Computed values

| compound | space group | system | functional | remark | ΔEf [eV/atom] | expt. |
|---|---|---|---|---|---|---|
| trigonal Au₂MgC₂ | P3̄m1, trigonal | - | PET-OMat-S (machine-learned potential) | - | 1.17 | - |
| monoclinic NbTaP₂ | C2, monoclinic | - | AM05 | doubtful: it includes the strain energy of another functional's geometry | -1.06 | - |
| monoclinic AlAgTe₂ | Pm, monoclinic | - | PET-OMat-S (machine-learned potential) | - | -0.04 | - |
| rhombohedral SnLuPBr | R3m, rhombohedral | - | GGA-PBE | doubtful: it includes the strain energy of another functional's geometry | -0.89 | - |
| monoclinic Mg₅HgTe₆ | Cm, monoclinic | - | r²SCAN | - | -0.91 | - |
| orthorhombic SnZnN₂ | Ima2, orthorhombic | - | GGA-PBEsol | - | -0.19 | - |
| CuInO2 | R3m | - | MACE-MPA-0 (machine-learned potential) | - | -1.02 | - |
| rhombohedral CrGeSeTe | R3m, rhombohedral | - | GGA-PBEsol | - | -0.07 | - |
| cubic Ge₃N₄ | I4̄3d, cubic | - | DFT-LDA | - | -0.33 | Ge3N4 (phase not stated): formation enthalpy -68.2 kJ/mol (298 K) |
| hexagonal AlY₂ScO₆ | P6̄m2, hexagonal | - | GGA-PBE | - | -3.38 | - |
| rhombohedral As₂SeTe₂ | R3m, rhombohedral | - | PBE+D3(BJ) | - | -0.04 | - |
| rhombohedral VZrSi₂ | R3̄m, rhombohedral | - | PET-MAD-S 1.6 (machine-learned potential) | doubtful: it relaxed to a cell whose proportions differ from the given one's by over 8% | -0.39 | - |
| monoclinic Au₈HfCaSb₄ | C2/m, monoclinic | - | PET-OMAD-S (machine-learned potential) | - | -0.17 | - |
| tetragonal Ca₂TeSe | P4mm, tetragonal | ordering with P4mm symmetry, 33% of pairs unlike | PBEsol+SOC | doubtful: it includes the strain energy of another functional's geometry | -1.82 | - |
| monoclinic BiCaO₃ | P2₁/c, monoclinic | - | MACE-MPA-0 (machine-learned potential) | - | -2.01 | - |
| hexagonal Ru₂C₃ | P6₃/mmc, hexagonal | - | GGA-PBEsol | - | 0.51 | - |
| GaAl2B3N6 | P3m1 | - | SevenNet-l3i5 (machine-learned potential) | - | -0.78 | - |
| tetragonal PbSnO₂ | P4/nmm, tetragonal | - | DFT-LDA | - | -1.42 | - |
| Ti5Nb | Pmm2 | - | r²SCAN | doubtful: it includes the strain energy of another functional's geometry | 0.03 | - |
| hexagonal ReMo₃S₈ | P6̄m2, hexagonal | - | PBEsol+D3(BJ)-ATM | - | -0.93 | - |
| tetragonal NbZrHf₂O₈ | P4̄2m, tetragonal | - | GGA-PBE | - | -3.18 | - |
| tetragonal MnCuSb | I4̄m2, tetragonal | - | WC | doubtful: it includes the strain energy of another functional's geometry | 0.14 | - |
| rhombohedral Al₅PtNi | R3m, rhombohedral | - | PET-OMat-S (machine-learned potential) | - | -0.33 | - |
| Cu2NiMn3O8 | R-3m | - | PBE+U | - | -1.56 | - |
| tetragonal Al₈Fe₄Th | I4/mmm, tetragonal | - | MACE-MPA-0 (machine-learned potential) | - | -0.40 | - |
| LaSi | Cmcm | - | r2SCAN+D4 | doubtful: it includes the strain energy of another functional's geometry | -0.81 | LaSi (Pnma): formation enthalpy -130 kJ/mol (298 K) |
| trigonal FeCsSe₂O₈ | P321, trigonal | - | PBE+U | - | -1.44 | - |
| GeBi₂Se₂Te₂ | - | free-standing 2D crystal | r²SCAN | doubtful: it includes the strain energy of another functional's geometry | -0.24 | - |
| Si2CO6 | C2 | - | GGA-PBE | - | -2.05 | - |
| monoclinic NiPdTe₄ | P2/m, monoclinic | - | vdW-DF-C09 | - | -0.18 | - |
| tetragonal AlGa₄P₂As₃ | I4̄m2, tetragonal | - | r²SCAN | - | -0.51 | - |
| rhombohedral ScInO₃ | R3c, rhombohedral | - | GGA-PBE | doubtful: it includes the strain energy of another functional's geometry | -2.55 | - |